## indium dangling bond with two As neighbours and one O neighbour plus an added F atom, near an Al2O3/InAs(001) (In-terminated) interface, in the InAs layer, 0.5 Å from its lower cation-terminated (001) boundary with Al2O3 (interface 2)
r2SCAN meta-GGA results
remark: one site in one model; a nearby site is lower; a lower state of another sort isn't counted; the site was built around H, so may be tight; a lower structure may be missing; the passivant also bonds to other atoms; includes a wider rearrangement of the stack; not checked against measurements
binding energy (positive if bound) relative to a free F atom (Fermi level at the VBM of InAs): 4.21 eV
binding energy (positive if bound) relative to a free F atom (Fermi level at mid-gap of InAs): 4.21 eV
binding energy (positive if bound) relative to a free F atom (Fermi level at the CBM of InAs): 4.21 eV

## (V_N + F) near the interface of polar-oriented Al0.25Ga0.75N with overlying Si3N4, a-Si3N4, 1.2 Å from interface 1 on metal-polar Al0.25Ga0.75N(0001)
r2SCAN meta-GGA results
remark: one site in one model; not checked against measurements
binding energy (positive if bound) relative to a free F atom (charge +2 before and after): 6.71 eV
binding energy (positive if bound) relative to a free F atom (charge +1 before and after): 4.70 eV
binding energy (positive if bound) relative to a free F atom (charge 0 before and after): 5.39 eV
binding energy (positive if bound) relative to a free F atom (Fermi level at the VBM of Al0.25Ga0.75N): 6.02 eV
binding energy (positive if bound) relative to a free F atom (Fermi level at mid-gap of Al0.25Ga0.75N): 5.41 eV
binding energy (positive if bound) relative to a free F atom (Fermi level at the CBM of Al0.25Ga0.75N): 5.05 eV

## (V_N + F) near the interface of polar-oriented GaN with overlying Si3N4, interface 1, GaN (0001) (Ga face)/amorphous Si3N4, d = 5.1 Å into the Si3N4
HISS results
remark: one site in one model; includes a wider rearrangement of the stack; the carrier is trapped on other atoms nearby; not checked against measurements
binding energy (positive if bound) relative to a free F atom (charge +2 before and after): 4.93 eV

## O vacancy plus F close to the interface between HfO2 and the (0001) face of GaN, interface 1, GaN (0001) (Ga face)/amorphous HfO2, d = 0.8 Å into the HfO2
HSE06 hybrid DFT results
remark: one site in one model; includes a wider rearrangement of the stack; a lower structure may be missing; not checked against measurements
binding energy (positive if bound) relative to a free F atom (Fermi level at the VBM of GaN): 4.43 eV
binding energy (positive if bound) relative to a free F atom (Fermi level at mid-gap of GaN): 6.04 eV

## C on Si's site with added F near the interface of nitrided SiO2 on the polar faces of 4H-SiC, nitrided SiO2/4H-SiC interface 1 (Si face, (0001)), 0.7 Å into the 4H-SiC
HISS results
remark: one site in one model; not checked against measurements
binding energy (positive if bound) relative to a free F atom (charge +2 before and after): 4.64 eV
binding energy (positive if bound) relative to a free F atom (charge +1 before and after): 6.14 eV
binding energy (positive if bound) relative to a free F atom (charge 0 before and after): 4.90 eV
binding energy (positive if bound) relative to a free F atom (charge -1 before and after): 6.42 eV
binding energy (positive if bound) relative to a free F atom (Fermi level at the VBM of 4H-SiC): 6.14 eV
binding energy (positive if bound) relative to a free F atom (Fermi level at mid-gap of 4H-SiC): 5.10 eV

## near-interface N_O plus F in an a-SiO2/a-InGaZnO4 stack, 1.3 Å into the a-InGaZnO4 from interface 1
HSE06 hybrid DFT results
remark: one site in one model; includes a wider rearrangement of the stack; a lower state of another sort isn't counted; an unsure charge correction; its depth differs with its charge; not checked against measurements
binding energy (positive if bound) relative to a free F atom (charge +5 before and after): 2.80 eV
binding energy (positive if bound) relative to a free F atom (Fermi level at mid-gap of amorphous InGaZnO4): 4.11 eV

## V_O+F near the a-Al2O3/SnO(001) interface, 1.1 Å into the a-Al2O3 from interface 1
HISS results
remark: one site in one model; includes a wider rearrangement of the stack; not checked against measurements
binding energy (positive if bound) relative to a free F atom (charge 0 before and after): 4.95 eV

## As dangling bond (backed by two Ga) with added F near the interface of Al2O3 on As-terminated GaAs(001), d = 0.7 Å into GaAs, interface 1: upper As-term. GaAs(001)/Al2O3
HISS results
remark: one site in one model; the site was built around H, so may be tight; a lower structure may be missing; the passivant doesn't stay bonded at the defect; the defect moves or rebonds away from this site; not checked against measurements
binding energy (positive if bound) relative to a free F atom (charge 0 before and after): 6.00 eV
binding energy (positive if bound) relative to a free F atom (Fermi level at the VBM of GaAs): 4.79 eV
binding energy (positive if bound) relative to a free F atom (Fermi level at mid-gap of GaAs): 5.60 eV
binding energy (positive if bound) relative to a free F atom (Fermi level at the CBM of GaAs): 5.23 eV

## complex of a regular Si–Si bond and added F close to the Si(001)–SiO2 interface (structural model 2), d_int = 1.9 Å (in Si, from interface #1)
r2SCAN meta-GGA results
remark: one site in one model; not checked against measurements
binding energy (positive if bound) relative to a free F atom (charge +1 before and after): 6.20 eV
binding energy (positive if bound) relative to a free F atom (charge 0 before and after): 3.94 eV
binding energy (positive if bound) relative to a free F atom (Fermi level at the VBM of Si): 4.64 eV
binding energy (positive if bound) relative to a free F atom (Fermi level at mid-gap of Si): 4.26 eV

## near-interface N_O plus F in an a-HfO2/a-In2O3 stack, 2.3 Å into the a-In2O3 from interface 1
HSE06 hybrid DFT results
remark: one site in one model; includes a wider rearrangement of the stack; an unsure charge correction; its depth differs with its charge; not checked against measurements
binding energy (positive if bound) relative to a free F atom (Fermi level at the VBM of amorphous In2O3): 3.04 eV
binding energy (positive if bound) relative to a free F atom (Fermi level at mid-gap of amorphous In2O3): 4.06 eV

## missing O atom with F added, near the boundary of amorphous HfO2 on amorphous Al2O3, 0.1 Å into the a-Al2O3 from interface 1
r2SCAN meta-GGA results
remark: one site in one model; includes a wider rearrangement of the stack; not checked against measurements
binding energy (positive if bound) relative to a free F atom (Fermi level at the CBM of amorphous HfO2): 5.77 eV

## oxygen vacancy with an added fluorine atom near the interface of monoclinic HfO2(001) deposited on amorphous SiO2, m-HfO2 side of interface 2, defect-interface separation 0.8 Å
r2SCAN meta-GGA results
remark: one site in one model; a lower state of another sort isn't counted; not checked against measurements
binding energy (positive if bound) relative to a free F atom (Fermi level at the VBM of monoclinic HfO2): 4.54 eV
binding energy (positive if bound) relative to a free F atom (Fermi level at mid-gap of monoclinic HfO2): 6.83 eV

## V_P-F complex near the interface of coherently strained In0.5Ga0.5As on InP(001), in the InP, 2.3 Å away from interface 1
r2SCAN meta-GGA results
remark: one site in one model; includes a wider rearrangement of the stack; its depth differs with its charge; not checked against measurements
binding energy (positive if bound) relative to a free F atom (charge -1 before and after): 4.59 eV

## missing O atom with F added, near the boundary of amorphous La2O3 on amorphous SiO2, 0.5 Å into the a-La2O3 from interface 1
HSE06 hybrid DFT results
remark: one site in one model; includes a wider rearrangement of the stack; not checked against measurements
binding energy (positive if bound) relative to a free F atom (charge 0 before and after): 4.29 eV
binding energy (positive if bound) relative to a free F atom (Fermi level at the CBM of amorphous La2O3): 6.72 eV

## F-decorated V_O near the interface between the (100) face of orthorhombic Hf0.5Zr0.5O2 and amorphous SiO2, located 3.0 Å inside the orthorhombic Hf0.5Zr0.5O2 layer from interface 1
HSE06 hybrid DFT results
remark: one site in one model; not checked against measurements
binding energy (positive if bound) relative to a free F atom (charge +1 before and after): 6.80 eV
binding energy (positive if bound) relative to a free F atom (Fermi level at the CBM of orthorhombic Hf0.5Zr0.5O2): 4.50 eV